Computed values

the transition state for diffusion of H into the Si-terminated PtSi(011) surface, axes b < a < c, the most weakly bound atom of an adsorbed layer of 10.1 H atoms/nm² (8 per cell), with the others left on the surface, between its most stable site up to 2.37 Å deep and that 2.37 to 4.73 Å deep by rev-vdW-DF2 → largest displacement of a host atom (in the cell, from all its H atoms together) 0.35 Å, strain energy of the host lattice (in the cell, from all its H atoms together) 0.92 eV
H2O adsorbed on bare 4H-SiC(11-20), coverage 0.93 per nm², reacted: split into OH (on Si) and H (on C), 1 O-H bond opened by r²SCAN+rVV10 → net Bader charge on the adsorbate's original atoms -0.75 e, vacuum level shift on adsorption 0.03 eV
m-ZrO2, Ni incorporated on the Zr sublattice, charge -2, spin 1, about C1 symmetry, nucleus: O with 3 Zr at 2.10 to 2.22 Å and 1 Ni at 2.27 Å, 2.27 Å from the atom with the most spin by DD-PBE0 on HSE06 geometries → isotropic ¹⁷O hyperfine coupling a -10.9 MHz, axial ¹⁷O hyperfine coupling b (A∥ = a + 2b) -3.08 MHz, quadrupole coupling eQVzz/h of ¹⁷O -0.53 MHz, net spin on the atom (in its Voronoi cell) 0.028 electrons
amorphous Ga-Zn oxide (Ga:Zn = 1:2), Ga atom (bonded to 4 O; 3.41 Å from the defect) at an O vacancy (charge 0; the missing O was bonded to 1 Ga and 2 Zn; nearest metals Zn at 1.3 Å, Ga at 1.6 Å, Zn at 2.2 Å, Zn at 3.4 Å and Ga at 3.4 Å) by HSE06 on r²SCAN geometries (remark: such values missed their lab check; a learned potential made the glass) → quadrupole coupling C_Q of ⁷¹Ga -11.2 MHz
α-cristobalite SiO2(101) with a single-silanol density of 4.9 nm⁻², band of the bend of OH bonded to Si (mixed with the Si-O stretch of OH bonded to Si; 3 modes per cell) at the reacting site after the step Al-O-H* + HfCl4 → Al-O-HfCl3* + HCl (earlier: AlMe3 monomer binds at O-H and loses Me as CH4, then H2O replaces the grafted group's Me with OH, releasing CH4 (twice)), cell area 1.6 nm² by DFT (PBEsol) (remark: not checked against measurements; the product may have lower forms; rough, from few k-points) → infrared intensity (per cell, summed over both in-plane directions) 520 km/mol
decomposition of surface-bound CNH2 to surface-bound CNH and hydrogen adatom on Pt(111) by harmonic transition-state theory on r²SCAN+rVV10//rev-vdW-DF2 (remark: the same calculation in rev-vdW-DF2 missed its lab check on barriers) → log10 of the forward rate constant in s⁻¹ (200 °C) -0.7, log10 of the forward rate constant in s⁻¹ (300 °C) 1.6, log10 of the forward rate constant in s⁻¹ (400 °C) 3.2, log10 of the backward rate constant in s⁻¹ (300 °C, per site at unit coverages) 4.8
chlorine substituting for oxygen in amorphous gallium zinc oxide with Ga:Zn = 1:1, at an O site with original bond lengths of 1.83 and 1.88 Å (Ga–O) and 1.99 Å (Zn–O) by DFT (r2SCAN) (remark: a learned potential made the glass; not checked against measurements; one site in one model; one of its charges may have a lower form; includes a lasting rearrangement of the glass) → transition level below conduction band (+1/-1) -0.39 eV
Bi impurity at the bcc-Mo Σ13(510)[001] STGB, Mo substitutional site, 1.6 Å off the boundary plane, 1 solute/0.76 nm² by DFT (r2SCAN) (remark: this method missed its lab check) → segregation energy from a substitutional site in bulk Mo (negative if bound) -0.67 eV
monoclinic (P21/c) ZrO2 with Al on 6.25% of the cation sites and compensating vacancies on 1.56% of the O sites, with the dopants filling adjacent cation planes in turn, normal to the polar phase's c axis, stress-free, Zr30Al2O63 cell by r²SCAN+rVV10 (remark: not checked against measurements) → mean optical permittivity 4.75
AlN(10-10) passivated with one NH2 group on every outermost Al and one H atom on every outermost N, band of the wag of NH2 bonded to Al and Hf (mixed with the bend of NH bonded to three Al; one mode per cell) at the reacting site after the step N-H* + N-Hf(NH2)3* → (N)2Hf(NH2)2* + NH3 (earlier: HfCl4 binds at N-H and loses Cl as HCl, then NH3 replaces the grafted group's Cl with NH2, releasing HCl (three times)), cell area 0.9 nm² by r²SCAN+rVV10 (remark: not checked against measurements; the product may have lower forms) → infrared intensity (per cell, field normal to the surface) 10 km/mol
dissociation of adsorbed N2O into adsorbed NO and N on CH2CHCHCH2-precovered Ru(0001) (2.0 CH2CHCHCH2 per nm²), surface cell area 1.02 nm² by rev-vdW-DF2 (remark: this method missed its lab check on clean surfaces' barriers) → activation barrier from the adsorbed reactant 0.12 eV, reverse activation barrier from the separately adsorbed products 2.18 eV, energy of the transition state relative to the gas-phase reactant -1.35 eV
alpha-Al2O3 (R-3c, no. 167), Mo incorporated on the Al sublattice, charge +1, spin 1, about C1 symmetry, nucleus: Al with 6 O at 1.85 to 1.97 Å, 3.28 Å from the atom with the most spin by DD-PBE0 on HSE06 geometries (remark: the isotropic part lacks core polarization) → isotropic ²⁷Al hyperfine coupling a 9.15 MHz, axial ²⁷Al hyperfine coupling b (A∥ = a + 2b) 0.96 MHz
aqueous equilibrium [Cu(NH2OH)2]⁺ + NH2OH ⇌ [Cu(NH2OH)3]⁺, ligand, in any protonation state: hydroxylamine by ωB97M-V/SMD//B3LYP-D4 with 12 explicit outer waters (remark: this method missed its lab check; the method's mean absolute error on like measurements is 2.5 log units; a species may have a lower form) → log10 of the binding constant at 25 °C 0.6, standard Gibbs energy of reaction at 25 °C -3.3 kJ/mol
cyclo-CCHCHCHCH_ads at the Al/Ru-terminated RuAl(110) surface by rev-vdW-DF2 → shortest bond from adsorbate C to surface Ru 2.06 Å, longest C-C bond length within the adsorbate 1.46 Å, longest C-H bond length within the adsorbate 1.10 Å
amorphous InGaZnO4 (cooled at 3 K/ps), In atom (with a share of the trapped electrons; neighbours O at 2.12, 2.22, 2.27 and 2.33 Å; nearest metal In at 2.86 Å; 1.78 Å from the defect) at an O vacancy holding one H (charge -1; as H on metal; the missing O was bonded to 2 In and 1 Zn; nearest metals In at 1.8 Å, In at 1.9 Å, Zn at 2.2 Å, Ga at 3.3 Å and Zn at 3.5 Å) by LAK ΔSCF on r²SCAN geometries (remark: not checked against measurements; a learned potential made the glass; it may ionize in a larger cell; metals trap two of the electrons, and in HSE06 such forms are almost never as stable as charge +1; without the cell's charged background, about 0.2 eV higher per unit of positive charge) → core-level In 3d binding-energy shift (relative to its element's mean in the defect-free film) -0.61 eV
gas-phase dissociative electron attachment e⁻ + Cu(nacnac)(NCMe) → Cu(NCMe) + nacnac⁻, NCMe: acetonitrile, nacnac: N,N'-dimethyl-2,4-pentanediiminato by ωB97M-V//ωB97X-D3(BJ) (remark: not checked against measurements) → thermochemical threshold energy at 0 K 2.27 eV
protolytic elimination of HCl from MoCl4 + CH3SH to form Mo(CH3S)Cl3 in the gas phase by transition-state theory with Eckart tunneling on CCSD(T)//ωB97X-D3(BJ) (remark: the same calculation in ωB97M-V missed its lab check on rates; its basis overbinds saddles with such heavy atoms, so the barrier is probably too low) → log10 of the rate constant in cm³ molecule⁻¹ s⁻¹ (100 °C, high-pressure limit) -17.4, log10 of the rate constant in cm³ molecule⁻¹ s⁻¹ (200 °C, high-pressure limit) -16.6, log10 of the rate constant in cm³ molecule⁻¹ s⁻¹ (300 °C, high-pressure limit) -16.1, log10 of the rate constant in cm³ molecule⁻¹ s⁻¹ (400 °C, high-pressure limit) -15.7
Cl-passivated Si(111) (one Cl per top-layer Si) after substitution of F for Cl at 2.6 nm⁻², recoil ejection of F from the surface, 6.708 eV F recoil perpendicular to and away from the surface, site 0.45 Å below the outermost atom, 1 F–Si surface bond, cell area 1.15 nm², 0 K, one run by r²SCAN molecular dynamics → gain in potential energy (at 6.86 fs) 1.73 eV, gain in potential energy (at 15.3 fs) 3.46 eV, gain in potential energy (at 24.26 fs) 4.50 eV, gain in potential energy (at 38.11 fs) 5.33 eV, gain in potential energy (at 55.44 fs) 5.76 eV
diffusion of the pair of substitutional Ti and a vacancy on Al sites along the Σ5 (310)[001] symmetric tilt grain boundary in L12 Al3Sc by DFT (r2SCAN) (remark: not checked against measurements; not relaxed in its magnetic state) → migration barrier in the easiest direction minus the bulk's 0.69 eV, migration barrier in the easiest direction minus the bulk's, plus the segregation energy -1.64 eV
amine-functionalized monoclinic HfO2(001) bearing 3.8 bridging NH2 and 3.8 bridging OH groups per square nanometer, O atom (bonded to 2 O) of intact adsorbed O3, adsorbed at a surface density of 0.95 × 10¹⁴ per cm² by r²SCAN ΔSCF on r²SCAN+rVV10 geometries (remark: its lab check passed, but had no case like this; the surface is metastable, as it has a lower form; at best metastable, as a reacted form is lower; a bond of the surface opens) → initial-state part of the O 1s shift (relative to the substrate's own line) 3.13 eV
β-Si3N4, Rh incorporated on the Si sublattice, charge -1, spin 1, about C1 symmetry, nucleus: Si with 4 N at 1.66 to 1.75 Å, 3.07 Å from the atom with the most spin by PBEsol on HSE06 geometries (remark: the isotropic part lacks core polarization) → isotropic ²⁹Si hyperfine coupling a -10.5 MHz, axial ²⁹Si hyperfine coupling b (A∥ = a + 2b) -0.74 MHz
dissociation of adsorbed IrH(CO)4 into adsorbed Ir(CO)4 and H on NH-precovered Ir(111) (5.8 NH per nm²), surface cell area 1.03 nm² by optB88-vdW//rev-vdW-DF2 (remark: the same calculation in rev-vdW-DF2 missed its lab check on clean surfaces' barriers; the layer rearranges into a higher form than its reference, and a lower one may exist; the clean surface's value is doubtful) → energy of the transition state less that on the clean surface, both relative to the gas 0.59 eV
(111) face of bare silver, ordered monolayer of the phosphonic acid C8H19O3P (R-PO(OH)2 → RPO3* + H2, R = octyl), surface density 4.63 molecules per nm², 1 in each cell by rev-vdW-DF2 → number of gauche bonds in the tails 0 per cell, mean number of bonds to the surface 7 per molecule, mean bond length from the molecule's O to the surface's Ag 2.40 Å
H absorbed interstitially beneath the N-terminated (10-11) surface of ε-phase TaN, 1.2 hydrogen atoms per nm², in the most stable of the sites lying 2.15 to 4.3 Å under the surface by r²SCAN+rVV10 on rescaled rev-vdW-DF2 geometries (remark: the same calculation in rev-vdW-DF2 missed its lab check on pure metals) → absorption energy (H taken from gaseous ½ H2, negative if exothermic) 0.52 eV, energy relative to H on the surface 1.54 eV
Cu(dmap)2(ads) → Cu(CH3N(CH3)CH2C(CH3)O)(dmap)(ads) + H(ads) on θ-CuAl2(001) with Al termination and 5.5 C2H5/nm² preadsorbed, 1.83 nm² cell, dmap: 1-dimethylamino-2-propoxide by harmonic transition-state theory on optB88-vdW//rev-vdW-DF2 (remark: the same calculation in rev-vdW-DF2 missed its lab check on clean surfaces' barriers; the surface itself rearranges; the layer rearranges into a higher form than its reference, and a lower one may exist; an adsorbed state may be short-lived; it may split as it lands; may be too fast, as any rise to the separated fragments isn't counted) → log10 of the forward rate constant in s⁻¹ (200 °C) -7.7, log10 of the forward rate constant in s⁻¹ (300 °C) -4.0, log10 of the forward rate constant in s⁻¹ (400 °C) -1.3
an extra C atom in amorphous Ru70Ta30, in one cell, at the most stable site, with nearby atoms Ru 2.05, Ru 2.11, Ru 2.13, Ru 2.16, Ta 2.35, Ru 2.36, Ta 2.49 Å away by DFT (r2SCAN) (remark: a learned potential made the glass) → Bader charge of C -1.01 e, rough partial volume of C 4.2 Å³, largest displacement of a host atom (one of Ru) 0.87 Å
first intermediate in the aqueous cleavage of the Si-H bond of SiH(SiH3)(OH)-H (a cluster model of silicon) by OH⁻, 3 further explicit waters, etchant at 1 mol/L, associative path; at this point: adduct by B3LYP-D4/C-PCM → Si-H distance (bond to the leaving group) 1.489 Å
(111) face of bare rhodium, ordered monolayer of the phosphonic acid C6H2F5O3P (R-PO(OH)2 → RPO3H* + ½ H2, R = pentafluorophenyl) by optB88-vdW on rev-vdW-DF2 geometries (remark: this kind of calculation missed its lab check) → packing density with the lowest energy per molecule (out of 2.68, 3.22 and 4.02) 4.02 molecules/nm²
Zr–O bond cleavage in the zirconium silicate cluster model Zr(OSiH3)2(OH)–OSiH3 by HF with H3O⁺ in aqueous solution, 3 further explicit waters, etchant at 1 mol/L, its parts already together, a second alternative to the lowest path found, a path on which the metal first binds the new group by PBE0-D3(BJ)/SMD//B3LYP-D4 (remark: this method missed its lab check; the vibrations don't confirm a saddle; the metal has fewer neighbors than in many solids, so may react far more easily than its film; the metal may hold too few waters; ωB97M-V's barriers on metals are below measured ones; forms with a further bridge, which can be much lower, were left out) → Gibbs energy barrier at 25 °C (largest rise from the reactants or any minimum reached first) 41.6 kJ/mol
SiH3N(CH3)2 adsorbed on Si-terminated MnP-type RhSi(011) (axes b < a < c) precovered with 10.1 F per nm², 1.58 nm² cell by optB88-vdW//rev-vdW-DF2 (remark: the same calculation in rev-vdW-DF2 missed its lab check on clean surfaces; the surface itself rearranges; the layer rearranges into a lower form than its reference; it may split as it lands; an adsorbed state may be short-lived; the layer has a lower arrangement that the search missed; may include a further rebuilding of the surface; it binds differently on the clean surface) → change in adsorption energy from the clean surface (positive if weaker) 0.65 eV
ordered Hf0.5Zr0.5O2 (Pc, no. 7), defect pair of F incorporated on the O sublattice and Y incorporated on the Zr sublattice, polar orthorhombic phase, Hf and Zr in alternate (001) planes, charge -1, spin 1/2, on the O site with 1 Hf and 2 Zr at a mean 2.11 Å, about C1 symmetry, nucleus: O with 2 Zr at 2.01 to 2.21 Å and 1 Hf at 2.08 Å, 2.21 Å from the atom with the most spin by hybrid DFT (HSE06) (remark: this charge is never the stable one) → isotropic ¹⁷O hyperfine coupling a -4.04 MHz, axial ¹⁷O hyperfine coupling b (A∥ = a + 2b) -3.62 MHz, quadrupole coupling eQVzz/h of ¹⁷O 1.80 MHz, field-gradient asymmetry η 0.44, net spin on the atom (in its Voronoi cell) 0.054 electrons, net p spin on the atom (in its PAW sphere) 0.011 electrons
amorphous In-Ga-Zn oxide (In:Ga:Zn = 1:3:6), O atom (bonded to 1 Ga and 3 Zn; 3.24 Å from the defect) at an O vacancy with one H 2.5 Å away (charge -1; as H on metal; the missing O was bonded to 1 Ga and 2 Zn; the metals nearest to the vacant site are Zn at 1.3 Å, Ga at 1.7 Å, Ga at 2.8 Å, Zn at 2.9 Å and Zn at 3.4 Å) by DFT (r2SCAN) (remark: such values missed their lab check; a learned potential made the glass; metals trap two of the electrons, and in HSE06 such forms are almost never as stable as charge +1) → quadrupole coupling C_Q of ¹⁷O 4.44 MHz, field-gradient asymmetry η 0.51